amorphous Ga-Zn oxide (Ga:Zn = 1:2), Ga atom (neighbours O at 1.83, 1.85, 1.87 and 1.87 Å; nearest metal Zn at 2.82 Å; 4.46 Å from the defect) at an O vacancy (charge +1; the missing O was bonded to 1 Ga and 3 Zn; nearest metals Ga at 1.6 Å, Zn at 2.0 Å, Zn at 2.2 Å, Zn at 2.3 Å and Zn at 3.2 Å)
functional: LAK on r2SCAN geometries
remark: not checked against measurements; a learned potential made the glass; the isotropic part lacks core polarization; this form is never the stable one in HSE06
isotropic ⁶⁹Ga hyperfine coupling: 72.6 MHz
principal ⁶⁹Ga hyperfine value (smallest in size): 69.3 MHz
principal ⁶⁹Ga hyperfine value (middle in size): 69.5 MHz
principal ⁶⁹Ga hyperfine value (largest in size): 79.0 MHz

amorphous 2:3:1 indium-gallium-zinc oxide, Ga atom (neighbours O at 1.81, 1.81 and 1.84 Å; nearest metal In at 3.01 Å; 1.91 Å from the defect) with the most spin in its sphere at an O vacancy (charge +1; the missing O was bonded to 2 In and 2 Ga; nearest metals Ga at 1.9 Å, In at 2.0 Å, In at 2.6 Å, Ga at 2.7 Å and Zn at 3.0 Å)
functional: HSE06 on r2SCAN geometries
remark: not checked against measurements; a learned potential made the glass; this method's Ga and In couplings were 30 to 70% too small in two measured radicals; the isotropic part lacks core polarization; this form is never the stable one in HSE06
isotropic ⁶⁹Ga hyperfine coupling: 1122 MHz
principal ⁶⁹Ga hyperfine value (smallest in size): 1061 MHz
principal ⁶⁹Ga hyperfine value (middle in size): 1064 MHz
principal ⁶⁹Ga hyperfine value (largest in size): 1240 MHz

low-density a-InGaZnO4 (ρ = 5.24 g/cm³), Ga atom (neighbours O at 1.81, 1.84 and 1.92 Å; nearest metal In at 2.99 Å; 1.82 Å from the defect) with the most spin in its sphere at an O vacancy (charge +1; the missing O was bonded to 2 Ga and 1 Zn; nearest metals Ga at 1.8 Å, Ga at 1.8 Å, Zn at 2.2 Å, Ga at 3.2 Å and In at 3.4 Å)
functional: LAK on r2SCAN geometries
remark: not checked against measurements; a learned potential made the glass; the isotropic part lacks core polarization; this form is never the stable one in HSE06
isotropic ⁶⁹Ga hyperfine coupling: 1244 MHz
principal ⁶⁹Ga hyperfine value (smallest in size): 1185 MHz
principal ⁶⁹Ga hyperfine value (middle in size): 1190 MHz
principal ⁶⁹Ga hyperfine value (largest in size): 1357 MHz

amorphous Ga-Zn oxide (Ga:Zn = 5:1), Ga atom (neighbours O at 1.80, 1.85 and 1.89 Å; nearest metal Ga at 2.59 Å; 1.95 Å from the defect) with the most spin in its sphere at an O vacancy holding one H (charge 0; as H on metal; the missing O was bonded to 3 Ga; nearest metals Ga at 1.9 Å, Ga at 1.9 Å, Ga at 2.0 Å, Ga at 3.6 Å and Zn at 3.7 Å)
functional: LAK on r2SCAN geometries
remark: not checked against measurements; a learned potential made the glass; the isotropic part lacks core polarization; this form is never the stable one in HSE06
isotropic ⁶⁹Ga hyperfine coupling: 1238 MHz
principal ⁶⁹Ga hyperfine value (smallest in size): 1177 MHz
principal ⁶⁹Ga hyperfine value (middle in size): 1181 MHz
principal ⁶⁹Ga hyperfine value (largest in size): 1354 MHz

amorphous Ga2O3, Ga atom (neighbours O at 1.94, 1.94, 1.98, 1.99, 2.02 and 2.11 Å; nearest metal Ga at 2.77 Å; 2.63 Å from the defect) at interstitial H (charge 0; as a hydroxyl; nearest metals Ga at 2.1 Å, Ga at 2.5 Å, Ga at 2.6 Å, Ga at 3.0 Å and Ga at 3.0 Å)
functional: DFT-r2SCAN
remark: not checked against measurements; a learned potential made the glass; it may ionize in a larger cell; this method's Ga and In couplings were 30 to 70% too small in two measured radicals; the isotropic part lacks core polarization; this form is never the stable one in HSE06
isotropic ⁶⁹Ga hyperfine coupling: 101 MHz
principal ⁶⁹Ga hyperfine value (smallest in size): 99.0 MHz
principal ⁶⁹Ga hyperfine value (middle in size): 99.0 MHz
principal ⁶⁹Ga hyperfine value (largest in size): 105 MHz

amorphous 1:3:2 indium-gallium-zinc oxide, Ga atom (neighbours O at 1.82, 1.85 and 1.86 Å; nearest metal Zn at 2.97 Å; 2.07 Å from the defect) with the most spin in its sphere at an O vacancy holding two H (charge +1; as one H on metal and a hydroxyl; the missing O was bonded to 2 Ga and 2 Zn; nearest metals Zn at 1.7 Å, Ga at 1.9 Å, Ga at 2.3 Å, Zn at 2.5 Å and Ga at 3.4 Å)
functional: HSE06 on r2SCAN geometries
remark: not checked against measurements; a learned potential made the glass; it may ionize in a larger cell; this method's Ga and In couplings were 30 to 70% too small in two measured radicals; the isotropic part lacks core polarization; this form is never the stable one in HSE06
isotropic ⁶⁹Ga hyperfine coupling: 1311 MHz
principal ⁶⁹Ga hyperfine value (smallest in size): 1251 MHz
principal ⁶⁹Ga hyperfine value (middle in size): 1252 MHz
principal ⁶⁹Ga hyperfine value (largest in size): 1428 MHz

amorphous 1:4:1 indium-gallium-zinc oxide, Ga atom (neighbours O at 1.85, 1.85, 1.88 and 1.88 Å; nearest metal Ga at 3.02 Å; 2.41 Å from the defect) at an O vacancy holding two H (charge +1; as two H on metals; the missing O was bonded to 3 Ga and 1 Zn; nearest metals Ga at 1.8 Å, Ga at 2.0 Å, Ga at 2.4 Å, Zn at 2.5 Å and Ga at 3.5 Å)
functional: HSE06 on r2SCAN geometries
remark: a learned potential made the glass; the structure isn't a minimum in HSE06; this method's Ga and In couplings were 30 to 70% too small in two measured radicals; the isotropic part lacks core polarization; this form is never the stable one in HSE06
isotropic ⁶⁹Ga hyperfine coupling: -16.0 MHz
principal ⁶⁹Ga hyperfine value (smallest in size): -15.4 MHz
principal ⁶⁹Ga hyperfine value (middle in size): -16.1 MHz
principal ⁶⁹Ga hyperfine value (largest in size): -16.3 MHz

gallium zinc oxide (amorphous, 2 Ga per 1 Zn), Ga atom (neighbours O at 1.87, 1.91 and 1.95 Å; nearest metal Ga at 3.17 Å; 1.51 Å from the defect) with the most spin in its sphere at an O vacancy (charge +1; the missing O was bonded to 2 Ga and 1 Zn; nearest metals Ga at 1.5 Å, Zn at 2.3 Å, Ga at 2.4 Å, Ga at 3.0 Å and Ga at 3.1 Å)
functional: HSE06 on r2SCAN geometries
remark: not checked against measurements; a learned potential made the glass; this method's Ga and In couplings were 30 to 70% too small in two measured radicals; the isotropic part lacks core polarization; this form is never the stable one in HSE06
isotropic ⁶⁹Ga hyperfine coupling: 3239 MHz
principal ⁶⁹Ga hyperfine value (smallest in size): 3166 MHz
principal ⁶⁹Ga hyperfine value (middle in size): 3167 MHz
principal ⁶⁹Ga hyperfine value (largest in size): 3384 MHz

amorphous 1:3:6 indium-gallium-zinc oxide, Ga atom (neighbours O at 1.79, 1.84, 1.88 and 1.90 Å; nearest metal Zn at 2.75 Å; 6.15 Å from the defect) at an O vacancy holding one H (charge 0; as H on metal; the missing O was bonded to 1 Ga and 3 Zn; nearest metals Ga at 1.8 Å, Zn at 1.9 Å, Zn at 2.2 Å, Zn at 2.7 Å and Zn at 3.3 Å)
functional: DFT-r2SCAN
remark: not checked against measurements; a learned potential made the glass; this method's Ga and In couplings were 30 to 70% too small in two measured radicals; the isotropic part lacks core polarization; this form is never the stable one in HSE06
isotropic ⁶⁹Ga hyperfine coupling: 55.3 MHz
principal ⁶⁹Ga hyperfine value (smallest in size): 52.3 MHz
principal ⁶⁹Ga hyperfine value (middle in size): 52.9 MHz
principal ⁶⁹Ga hyperfine value (largest in size): 60.7 MHz

indium gallium oxide (amorphous, 1 In per 5 Ga), Ga atom (neighbours O at 1.82, 1.83, 1.88 and 2.01 Å; nearest metal In at 2.85 Å; 3.61 Å from the defect) at an O vacancy holding one H (charge 0; as H on metal; the missing O was bonded to 3 Ga; nearest metals Ga at 1.7 Å, Ga at 1.9 Å, Ga at 2.2 Å, In at 3.1 Å and Ga at 3.4 Å)
functional: HSE06 on r2SCAN geometries
remark: not checked against measurements; a learned potential made the glass; this method's Ga and In couplings were 30 to 70% too small in two measured radicals; the isotropic part lacks core polarization; this form is never the stable one in HSE06
isotropic ⁶⁹Ga hyperfine coupling: 162 MHz
principal ⁶⁹Ga hyperfine value (smallest in size): 153 MHz
principal ⁶⁹Ga hyperfine value (middle in size): 154 MHz
principal ⁶⁹Ga hyperfine value (largest in size): 179 MHz

gallium zinc oxide (amorphous, 1 Ga per 1 Zn), Ga atom (neighbours O at 1.80, 1.84, 1.84 and 1.85 Å; nearest metal Zn at 2.79 Å; 3.42 Å from the defect) at an O vacancy holding one H (charge 0; as H on metal; the missing O was bonded to 1 Ga and 3 Zn; nearest metals Zn at 1.7 Å, Zn at 2.0 Å, Ga at 2.2 Å, Zn at 2.7 Å and Ga at 3.3 Å)
functional: DFT-r2SCAN
remark: not checked against measurements; a learned potential made the glass; this method's Ga and In couplings were 30 to 70% too small in two measured radicals; the isotropic part lacks core polarization; this form is never the stable one in HSE06
isotropic ⁶⁹Ga hyperfine coupling: -32.6 MHz
principal ⁶⁹Ga hyperfine value (smallest in size): -31.8 MHz
principal ⁶⁹Ga hyperfine value (middle in size): -32.4 MHz
principal ⁶⁹Ga hyperfine value (largest in size): -33.6 MHz

amorphous Ga-Zn oxide (Ga:Zn = 1:5), Ga atom (neighbours O at 1.84, 1.86, 1.86 and 1.87 Å; nearest metal Zn at 3.00 Å; 4.69 Å from the defect) at an O vacancy (charge +1; the missing O was bonded to 1 Ga and 2 Zn; nearest metals Zn at 1.5 Å, Zn at 1.8 Å, Ga at 2.9 Å, Zn at 3.0 Å and Zn at 3.5 Å)
functional: HSE06 on r2SCAN geometries
remark: not checked against measurements; a learned potential made the glass; it may ionize in a larger cell; this method's Ga and In couplings were 30 to 70% too small in two measured radicals; the isotropic part lacks core polarization; this form is never the stable one in HSE06
isotropic ⁶⁹Ga hyperfine coupling: 169 MHz
principal ⁶⁹Ga hyperfine value (smallest in size): 162 MHz
principal ⁶⁹Ga hyperfine value (middle in size): 163 MHz
principal ⁶⁹Ga hyperfine value (largest in size): 182 MHz

amorphous 1:1:4 indium-gallium-zinc oxide, Ga atom (neighbours O at 1.85, 1.86 and 1.87 Å; nearest metal Zn at 2.90 Å; 1.76 Å from the defect) with the most spin in its sphere at an O vacancy holding one H (charge 0; as H on metal; the missing O was bonded to 1 Ga and 2 Zn; nearest metals Ga at 1.8 Å, Zn at 1.9 Å, Zn at 2.1 Å, Zn at 3.2 Å and Zn at 3.2 Å)
functional: DFT-r2SCAN
remark: not checked against measurements; a learned potential made the glass; this method's Ga and In couplings were 30 to 70% too small in two measured radicals; the isotropic part lacks core polarization; this form is never the stable one in HSE06
isotropic ⁶⁹Ga hyperfine coupling: 1911 MHz
principal ⁶⁹Ga hyperfine value (smallest in size): 1839 MHz
principal ⁶⁹Ga hyperfine value (middle in size): 1842 MHz
principal ⁶⁹Ga hyperfine value (largest in size): 2053 MHz

amorphous In-Ga oxide (In:Ga = 1:2), Ga atom (neighbours O at 1.82, 1.87 and 1.90 Å; nearest metal Ga at 3.11 Å; 1.67 Å from the defect) with the most spin in its sphere at an O vacancy (charge +1; the missing O was bonded to 1 In and 2 Ga; nearest metals Ga at 1.7 Å, In at 2.1 Å, Ga at 2.5 Å, In at 3.1 Å and Ga at 3.6 Å)
functional: DFT-r2SCAN
remark: not checked against measurements; a learned potential made the glass; this method's Ga and In couplings were 30 to 70% too small in two measured radicals; the isotropic part lacks core polarization; this form is never the stable one in HSE06
isotropic ⁶⁹Ga hyperfine coupling: 1382 MHz
principal ⁶⁹Ga hyperfine value (smallest in size): 1323 MHz
principal ⁶⁹Ga hyperfine value (middle in size): 1325 MHz
principal ⁶⁹Ga hyperfine value (largest in size): 1497 MHz

amorphous In-Ga-Zn oxide (In:Ga:Zn = 1:1:2), Ga atom (neighbours O at 1.84, 1.87, 1.88 and 1.92 Å; H at 1.96 Å; nearest metal Ga at 2.80 Å; 1.96 Å from the defect) at interstitial H (charge 0; as H on metal; nearest metals Zn at 1.7 Å, Ga at 2.0 Å, Zn at 2.3 Å, Ga at 2.5 Å and Ga at 3.4 Å)
functional: DFT-r2SCAN
remark: a learned potential made the glass; the structure isn't a minimum in HSE06; this method's Ga and In couplings were 30 to 70% too small in two measured radicals; the isotropic part lacks core polarization; this form is never the stable one in HSE06
isotropic ⁶⁹Ga hyperfine coupling: -137 MHz
principal ⁶⁹Ga hyperfine value (smallest in size): -124 MHz
principal ⁶⁹Ga hyperfine value (middle in size): -139 MHz
principal ⁶⁹Ga hyperfine value (largest in size): -147 MHz